Relaxed structures from a DFT study of S on Sb's site at the Sb core of the 30° Shockley partial in AlSb (F-43m)

They can include metastable forms and reference structures, such as a clean host or a free molecule. Learned potentials proposed many of the starting structures, and made any amorphous part.

The defect in the dipole's cell (Al288SSb287, charge -1), relaxed in r2SCAN:
576
Lattice="23.3494 -21.4254 1.0394 22.1577 21.4254 -0.9375 0 0 17.4789" pbc="T T T"
Sb 13.612 10.241 -0.397
Al 16.152 11.127 -0.261
Al 31.299 11.18 -0.328
Sb 18.719 6.674 -0.21
Sb 26.312 6.678 -0.178
Al 21.25 7.56 -0.174
Al 28.826 7.574 -0.237
Sb 21.231 10.237 -0.189
Sb 28.797 10.25 -0.241
Al 23.758 11.129 -0.184
Sb 16.183 13.81 -0.231
Al 18.723 14.697 -0.153
Al 26.293 14.704 -0.182
Sb 23.868 3.108 -0.091
Al 18.775 3.998 -0.135
Al 26.382 4.004 -0.118
Sb 23.771 13.806 -0.145
Sb 18.793 17.373 -0.059
Sb 26.338 17.378 -0.099
Al 23.994 0.435 0.041
Al 21.334 18.28 -0.031
Sb 13.864 -0.469 0.143
Al 16.383 0.44 0.063
Al 14.085 -3.128 0.28
Al 29.268 -3.118 0.253
Sb 31.912 -7.566 0.423
Sb 34.464 -3.91 0.417
Al 11.622 -6.644 0.501
Al 34.444 -6.616 0.525
Sb 11.573 -3.958 0.484
Sb 9.132 -7.583 0.641
Al 6.7 -3.145 0.753
Al 37.025 -3.064 0.912
Sb 6.955 -0.474 0.924
Al 4.447 0.451 1.04
Sb 44.89 -0.465 1.185
Al 42.395 0.449 1.243
Sb 4.647 3.125 1.319
Sb 37.194 -0.404 1.37
Al 7.222 3.963 1.399
Sb 7.257 6.654 1.506
Al 37.578 4.084 1.618
Sb 37.619 6.747 1.656
Al 9.798 7.536 1.698
Sb 12.349 2.98 1.843
Sb 35.071 3.263 1.81
Al 32.585 7.637 1.803
Sb 32.564 10.299 1.828
Al 12.344 11.167 1.761
Sb 14.878 6.628 1.87
Sb 30.094 6.689 1.938
Sb 17.419 10.224 1.936
Al 14.903 3.931 1.956
Al 30.157 4.011 2.003
Sb 22.526 6.674 2.017
Al 17.419 7.538 1.959
Al 25.048 7.568 2.007
Sb 25.024 10.244 1.997
Al 19.955 11.119 1.993
Al 27.543 11.144 1.953
Sb 19.981 13.8 2.032
Sb 27.547 13.822 1.992
Al 22.512 14.698 2.049
Sb 32.74 -0.452 2.117
Sb 20.066 3.113 2.066
Sb 27.651 3.111 2.069
Al 22.59 3.999 2.08
Sb 22.577 17.376 2.141
Al 25.109 18.284 2.113
Sb 25.298 -0.459 2.218
Al 20.193 0.442 2.225
Al 27.809 0.438 2.18
Sb 17.674 -0.449 2.257
Al 12.495 0.318 2.327
Sb 20.404 -18.296 2.398
Al 22.927 -17.394 2.363
Sb 22.995 -14.718 2.444
Al 22.99 -6.689 2.448
Sb 22.927 -4.016 2.373
Al 17.846 -3.119 2.391
Al 25.448 -3.131 2.38
Al 17.973 -13.801 2.506
Al 25.525 -13.828 2.458
Sb 17.977 -11.131 2.531
Sb 25.549 -11.15 2.485
Al 28.084 -10.271 2.534
Al 20.494 -10.247 2.484
Sb 20.47 -7.574 2.463
Sb 28.075 -7.591 2.501
Al 15.405 -6.683 2.537
Sb 15.341 -4.013 2.475
Sb 30.564 -4.013 2.48
Al 33.089 -3.077 2.532
Al 30.606 -6.692 2.582
Al 35.053 0.723 2.617
Sb 33.168 -11.188 2.691
Al 12.918 -10.229 2.652
Sb 12.886 -7.552 2.664
Sb 35.716 -7.558 2.742
Al 10.385 -3.027 2.718
S 10.399 -0.684 2.722
Al 7.905 -6.695 2.852
Sb 7.915 -4.017 2.931
Al 38.265 -6.701 2.982
Sb 38.325 -4.021 3.072
Al 8.318 0.34 3.115
Al 40.889 -3.144 3.173
Sb 3.152 -0.459 3.204
Al 0.641 0.451 3.285
Sb 41.148 -0.474 3.406
Al 38.651 0.4 3.509
Sb 8.533 3.014 3.581
Sb 38.803 3.102 3.75
Sb 11.073 6.614 3.922
Al 36.359 7.637 3.85
Al 11.073 3.912 3.967
Al 33.866 4.188 4.003
Sb 33.826 6.829 3.993
Al 13.606 7.543 4.031
Sb 13.612 10.242 3.971
Al 31.307 11.153 4.037
Al 28.83 7.575 4.127
Sb 28.796 10.248 4.127
Al 16.15 11.132 4.109
Sb 16.176 13.818 4.14
Sb 16.237 3.098 4.177
Sb 31.424 3.112 4.174
Al 18.773 3.993 4.231
Al 26.381 4 4.247
Sb 18.715 6.668 4.158
Sb 26.317 6.675 4.188
Al 21.247 7.557 4.193
Sb 21.229 10.233 4.178
Al 23.755 11.127 4.185
Sb 23.769 13.804 4.224
Al 18.717 14.7 4.219
Al 26.292 14.702 4.194
Al 31.519 0.414 4.326
Sb 23.869 3.108 4.272
Sb 18.78 17.378 4.319
Sb 26.337 17.378 4.282
Al 21.321 18.283 4.338
Sb 21.51 -0.453 4.399
Sb 29.02 -0.46 4.408
Al 16.368 0.433 4.424
Al 24.02 0.436 4.387
Sb 24.183 -18.294 4.537
Al 26.726 -17.402 4.549
Al 21.647 -3.124 4.543
Sb 13.839 -0.481 4.54
Al 19.148 -17.4 4.599
Sb 26.791 -14.722 4.641
Al 21.734 -13.825 4.636
Sb 24.261 -7.583 4.641
Al 19.2 -6.686 4.644
Sb 19.135 -4.015 4.57
Sb 26.731 -4.027 4.586
Al 29.255 -3.123 4.629
Sb 19.215 -14.72 4.672
Al 29.334 -13.846 4.713
Sb 29.364 -11.158 4.732
Sb 21.753 -11.148 4.664
Al 24.278 -10.259 4.665
Al 16.714 -10.244 4.722
Sb 16.687 -7.576 4.704
Al 26.79 -6.703 4.671
Al 14.088 -3.144 4.678
Sb 14.199 -11.127 4.804
Sb 31.916 -7.563 4.792
Sb 34.481 -3.908 4.781
Al 31.902 -10.26 4.85
Al 11.624 -6.676 4.87
Al 34.45 -6.615 4.891
Sb 11.58 -3.988 4.899
Sb 9.131 -7.606 5.018
Al 6.7 -3.144 5.167
Al 35.108 0.723 5.233
Al 37.064 -3.098 5.26
Sb 6.972 -0.471 5.304
Al 4.45 0.449 5.386
Sb 44.852 -0.459 5.548
Al 42.346 0.448 5.634
Sb 37.42 -0.47 5.717
Sb 4.646 3.121 5.688
Al 7.216 3.961 5.757
Al 37.602 4.088 5.949
Sb 7.256 6.654 5.856
Sb 37.625 6.75 6.01
Sb 35.112 3.24 6.132
Al 9.795 7.539 6.072
Al 12.343 11.168 6.131
Sb 12.396 3.033 6.229
Sb 14.896 6.656 6.245
Al 32.578 7.637 6.207
Sb 32.563 10.295 6.214
Al 14.937 3.969 6.336
Al 30.146 4.012 6.34
Sb 30.086 6.688 6.306
Al 17.434 7.553 6.33
Sb 17.425 10.234 6.303
Al 27.53 11.116 6.326
Sb 20.074 3.112 6.43
Sb 27.642 3.109 6.437
Al 22.595 3.997 6.447
Sb 22.524 6.67 6.383
Al 25.046 7.557 6.373
Sb 25.011 10.229 6.366
Al 19.96 11.123 6.361
Sb 19.983 13.8 6.398
Sb 27.518 13.785 6.368
Al 22.512 14.698 6.417
Sb 32.954 -0.391 6.472
Sb 22.569 17.375 6.506
Al 25.094 18.288 6.484
Sb 17.739 -0.459 6.575
Sb 25.268 -0.464 6.598
Al 20.241 0.442 6.565
Al 27.767 0.435 6.576
Al 22.92 -17.395 6.732
Sb 22.922 -4.018 6.741
Al 25.442 -3.134 6.749
Sb 20.392 -18.296 6.77
Sb 22.991 -14.716 6.813
Al 25.522 -13.825 6.824
Sb 20.468 -7.575 6.83
Al 22.987 -6.69 6.817
Sb 15.38 -4.042 6.837
Sb 30.588 -3.99 6.844
Al 17.875 -3.129 6.752
Al 12.639 0.4 6.797
Al 17.977 -13.8 6.868
Sb 17.977 -11.131 6.897
Sb 25.55 -11.146 6.853
Al 28.086 -10.264 6.906
Al 20.494 -10.247 6.851
Sb 28.083 -7.581 6.872
Al 15.426 -6.711 6.899
Al 30.617 -6.675 6.95
Al 33.12 -3.041 6.889
Al 12.933 -10.281 7.004
Sb 12.922 -7.622 6.996
Sb 33.166 -11.187 7.061
Sb 35.711 -7.557 7.114
Al 7.872 -6.756 7.231
Al 10.38 -3.261 7.207
Sb 7.869 -4.1 7.33
Al 38.258 -6.698 7.361
Sb 38.305 -4.015 7.467
Al 40.865 -3.131 7.55
Sb 3.132 -0.454 7.544
Al 0.634 0.455 7.623
Al 8.013 0.461 7.621
Sb 41.054 -0.452 7.809
Sb 10.382 -0.667 7.881
Al 38.55 0.483 7.959
Sb 8.467 3.097 7.981
Sb 38.781 3.16 8.134
Al 36.364 7.608 8.219
Al 11.059 3.912 8.34
Al 33.864 4.059 8.348
Sb 11.066 6.616 8.295
Sb 13.611 10.246 8.341
Sb 33.851 6.729 8.352
Al 13.603 7.55 8.402
Al 31.294 11.146 8.413
Sb 16.276 3.109 8.545
Sb 31.387 3.135 8.534
Sb 18.729 6.682 8.528
Al 28.823 7.558 8.502
Sb 21.229 10.238 8.55
Sb 28.79 10.229 8.499
Al 16.152 11.129 8.477
Sb 16.18 13.811 8.505
Al 31.599 0.471 8.616
Sb 23.87 3.105 8.644
Al 18.798 4.008 8.6
Al 26.382 3.998 8.619
Sb 26.309 6.67 8.56
Al 21.258 7.563 8.563
Al 23.755 11.126 8.556
Sb 23.757 13.801 8.596
Al 18.72 14.698 8.583
Al 26.277 14.695 8.567
Sb 29.088 -0.451 8.745
Sb 18.783 17.374 8.676
Sb 26.306 17.368 8.654
Al 21.32 18.282 8.703
Sb 21.501 -0.455 8.776
Al 16.565 0.449 8.779
Al 24.006 0.433 8.768
Sb 24.179 -18.292 8.903
Al 26.72 -17.395 8.918
Sb 19.142 -4.02 8.943
Al 21.651 -3.126 8.915
Sb 14.11 -0.494 8.862
Al 19.145 -17.39 8.973
Sb 19.21 -14.711 9.045
Sb 26.788 -14.718 9.006
Al 21.731 -13.82 9.005
Sb 21.751 -11.142 9.035
Al 24.277 -10.255 9.034
Sb 24.261 -7.578 9.01
Al 19.2 -6.692 9.016
Al 26.792 -6.695 9.039
Sb 26.737 -4.018 8.954
Al 14.138 -3.175 9.035
Al 29.265 -3.119 8.992
Al 29.337 -13.859 9.08
Sb 29.364 -11.167 9.099
Al 16.711 -10.26 9.094
Sb 16.689 -7.59 9.08
Sb 14.198 -11.154 9.179
Al 31.899 -10.26 9.22
Sb 31.911 -7.563 9.162
Al 11.687 -6.863 9.235
Sb 34.464 -3.907 9.156
Al 34.444 -6.613 9.263
Sb 11.708 -4.238 9.253
Sb 9.136 -7.626 9.39
Al 6.655 -3.138 9.534
Al 37.027 -3.062 9.65
Sb 6.721 -0.454 9.749
Al 4.267 0.475 9.802
Sb 44.871 -0.461 9.894
Al 42.381 0.451 9.966
Sb 37.2 -0.401 10.108
Sb 4.613 3.136 10.072
Al 7.19 3.984 10.169
Sb 7.243 6.671 10.249
Al 37.577 4.09 10.359
Sb 37.614 6.754 10.402
Al 9.792 7.541 10.447
Al 32.583 7.619 10.544
Al 12.343 11.171 10.501
Sb 12.443 3.063 10.576
Sb 35.07 3.264 10.55
Sb 14.911 6.678 10.609
Sb 32.568 10.276 10.57
Al 14.969 3.997 10.695
Al 30.153 4.003 10.744
Sb 30.09 6.678 10.679
Al 17.446 7.567 10.699
Al 25.048 7.56 10.746
Sb 17.429 10.245 10.675
Sb 25.014 10.233 10.736
Al 19.962 11.129 10.733
Al 27.533 11.12 10.693
Sb 27.527 13.789 10.731
Sb 20.082 3.116 10.805
Sb 27.647 3.107 10.81
Al 22.6 4.001 10.819
Sb 22.528 6.674 10.756
Sb 19.975 13.806 10.772
Al 22.502 14.698 10.79
Sb 10.448 -0.684 10.855
Sb 32.74 -0.45 10.859
Al 27.801 0.434 10.922
Sb 22.548 17.373 10.881
Al 25.069 18.283 10.857
Sb 17.784 -0.457 10.992
Sb 25.288 -0.46 10.963
Al 12.842 0.434 11.002
Al 20.27 0.447 10.964
Sb 20.396 -18.294 11.134
Al 22.918 -17.389 11.098
Sb 22.924 -4.014 11.116
Al 17.89 -3.129 11.129
Al 25.446 -3.131 11.121
Sb 22.99 -14.713 11.18
Al 17.971 -13.802 11.247
Al 25.52 -13.823 11.193
Sb 25.546 -11.146 11.222
Al 20.491 -10.246 11.225
Sb 20.466 -7.573 11.207
Sb 28.073 -7.589 11.24
Al 22.987 -6.688 11.189
Sb 15.398 -4.045 11.216
Sb 30.562 -4.011 11.22
Sb 17.973 -11.131 11.276
Al 28.083 -10.271 11.272
Al 15.433 -6.716 11.275
Al 30.605 -6.69 11.322
Al 33.089 -3.075 11.272
Sb 33.166 -11.184 11.431
Al 12.946 -10.318 11.398
Sb 12.948 -7.672 11.413
Al 10.426 -3.308 11.399
Al 35.057 0.723 11.357
Sb 35.715 -7.555 11.481
Al 7.88 -6.74 11.592
Al 38.265 -6.699 11.721
Sb 7.892 -4.08 11.67
Sb 38.324 -4.019 11.811
Al 40.888 -3.141 11.913
Al 8.172 0.391 11.896
Sb 3.02 -0.46 11.957
Al 0.547 0.461 12.027
Sb 41.156 -0.471 12.146
Al 38.658 0.402 12.25
Sb 8.514 3.047 12.333
Sb 38.801 3.105 12.492
Al 36.361 7.633 12.612
Al 11.087 3.9 12.702
Al 33.867 4.186 12.747
Sb 11.076 6.608 12.656
Sb 33.826 6.826 12.739
Sb 13.612 10.249 12.711
Al 13.607 7.553 12.768
Al 16.151 11.138 12.85
Al 31.307 11.141 12.775
Sb 16.272 3.114 12.915
Sb 31.423 3.111 12.917
Sb 18.729 6.682 12.898
Sb 26.315 6.672 12.93
Al 21.257 7.564 12.934
Al 28.829 7.569 12.869
Sb 21.232 10.239 12.919
Sb 28.796 10.238 12.866
Al 23.756 11.128 12.925
Sb 16.174 13.822 12.881
Al 26.282 14.699 12.928
Sb 23.868 3.107 13.017
Al 18.795 4.007 12.97
Al 26.38 3.997 12.989
Sb 23.763 13.802 12.962
Al 18.716 14.702 12.962
Sb 26.324 17.372 13.006
Al 16.501 0.447 13.145
Al 24.02 0.436 13.143
Al 31.517 0.414 13.068
Sb 18.774 17.379 13.063
Al 21.313 18.284 13.086
Sb 14.028 -0.47 13.231
Sb 21.511 -0.451 13.173
Sb 29.016 -0.46 13.15
Sb 24.157 -18.288 13.278
Al 19.146 -17.398 13.34
Al 26.697 -17.384 13.296
Sb 19.142 -4.012 13.328
Sb 26.728 -4.027 13.329
Al 21.652 -3.122 13.293
Sb 19.213 -14.718 13.415
Sb 26.779 -14.708 13.381
Al 21.733 -13.823 13.377
Sb 21.75 -11.145 13.407
Al 24.276 -10.258 13.406
Sb 24.258 -7.582 13.383
Al 19.201 -6.685 13.395
Al 26.788 -6.703 13.412
Al 14.117 -3.146 13.381
Al 29.253 -3.123 13.37
Al 29.326 -13.839 13.461
Sb 29.361 -11.153 13.473
Al 16.714 -10.245 13.473
Sb 16.689 -7.577 13.464
Sb 31.916 -7.561 13.532
Sb 34.482 -3.907 13.521
Sb 14.201 -11.133 13.588
Al 31.901 -10.259 13.592
Al 11.671 -6.774 13.586
Al 34.45 -6.615 13.631
Sb 11.659 -4.128 13.59
Sb 9.145 -7.624 13.747
Al 6.676 -3.128 13.882
Al 37.066 -3.098 14.001
Sb 6.778 -0.448 14.037
Al 35.114 0.721 13.974
Al 4.311 0.468 14.119
Sb 44.837 -0.459 14.323
Al 42.335 0.447 14.391
Sb 4.622 3.131 14.422
Sb 37.428 -0.471 14.459
Al 7.203 3.964 14.502
Sb 7.25 6.657 14.603
Al 37.604 4.087 14.697
Sb 37.627 6.75 14.768
Al 9.796 7.531 14.807
Sb 10.291 -0.603 14.909
Sb 12.434 3.051 14.947
Sb 35.114 3.239 14.874
Al 12.342 11.167 14.872
Sb 14.908 6.675 14.977
Sb 30.088 6.693 15.05
Al 32.579 7.645 14.951
Sb 17.431 10.244 15.043
Sb 32.564 10.304 14.96
Al 14.949 3.993 15.062
Al 30.146 4.016 15.083
Sb 22.525 6.672 15.127
Al 17.442 7.565 15.067
Al 25.047 7.56 15.114
Sb 25.016 10.234 15.105
Al 19.965 11.128 15.102
Al 27.534 11.125 15.061
Sb 19.987 13.805 15.139
Sb 27.529 13.795 15.095
Sb 32.957 -0.391 15.211
Sb 20.07 3.114 15.179
Sb 27.642 3.111 15.18
Al 22.593 3.998 15.192
Al 22.516 14.701 15.158
Sb 22.576 17.377 15.246
Al 25.104 18.288 15.216
Al 20.218 0.444 15.342
Al 27.766 0.437 15.322
Sb 25.266 -0.463 15.352
Sb 17.707 -0.447 15.38
Al 12.657 0.39 15.355
Sb 20.386 -18.297 15.513
Al 22.911 -17.392 15.479
Sb 22.921 -4.016 15.491
Al 17.863 -3.118 15.502
Al 25.442 -3.133 15.494
Sb 22.989 -14.715 15.556
Al 17.978 -13.798 15.615
Al 25.52 -13.822 15.571
Sb 17.976 -11.128 15.648
Sb 25.549 -11.143 15.595
Al 28.086 -10.263 15.649
Al 20.494 -10.246 15.597
Sb 20.466 -7.573 15.581
Sb 28.084 -7.58 15.612
Al 15.413 -6.688 15.649
Al 22.987 -6.69 15.562
Sb 15.363 -4.018 15.583
Sb 30.588 -3.99 15.584
Al 33.12 -3.041 15.629
Al 30.618 -6.675 15.69
Al 10.374 -3.104 15.721
Sb 33.167 -11.192 15.8
Al 12.925 -10.244 15.781
Sb 12.902 -7.575 15.799
Sb 35.711 -7.558 15.855
Al 7.881 -6.73 15.944
Sb 7.904 -4.076 16.016
Al 38.258 -6.698 16.104
Sb 38.306 -4.015 16.21
Al 8.225 0.403 16.196
Al 40.867 -3.133 16.297
Sb 3.139 -0.456 16.332
Al 0.642 0.453 16.398
Sb 41.057 -0.456 16.567
Al 38.552 0.477 16.707
Sb 8.489 3.058 16.692
Sb 38.785 3.152 16.877
Al 11.053 3.896 17.048
Sb 11.071 6.604 17.028
Al 36.36 7.626 16.971
Al 33.865 4.064 17.088
Sb 33.851 6.736 17.095
Al 13.602 7.542 17.138
Sb 16.244 3.106 17.284
Sb 31.389 3.138 17.274
Al 31.603 0.474 17.354
Sb 21.483 -0.452 17.541
Sb 29.095 -0.45 17.484
Sb 24.182 -18.292 17.645
Al 19.147 -17.392 17.718
Al 26.723 -17.395 17.658
Al 21.734 -13.822 17.749
Sb 19.125 -4.011 17.695
Sb 26.74 -4.018 17.695
Al 21.639 -3.124 17.662
Sb 19.214 -14.714 17.787
Sb 26.79 -14.718 17.751
Al 29.34 -13.859 17.825
Sb 29.366 -11.167 17.842
Sb 21.755 -11.144 17.776
Al 24.28 -10.256 17.777
Al 16.706 -10.244 17.84
Sb 16.676 -7.572 17.829
Sb 24.265 -7.579 17.751
Al 19.191 -6.684 17.763
Al 26.795 -6.695 17.78
Sb 14.19 -11.129 17.943
Al 31.901 -10.263 17.958
